Calculated properties

Calculations on MgBa2P2 (space group #72) with r2SCAN+rVV10 yield a heat of formation of -1.21 eV/atom. With HSE06, on the structure from r2SCAN, of the electrons alone, at long wavelengths, we obtain for GaBiO3 (space group #161) an optical birefringence from the HSE06 hybrid functional of 0.054 and an index of refraction calculated with HSE06 of 2.290. Calculations on In2CdPd2 (space group #164) (wavelength: 633, thickness: 10) with PBEsol, for the best-conducting or the mean polarisation yield an energy of the lowest-lying plasmon mode for the most conducting or the mean polarization of 11.27 eV. With HSE06 hybrid DFT, we obtain for BeSbAs (space group #33) a computed E_g of 0.68 eV.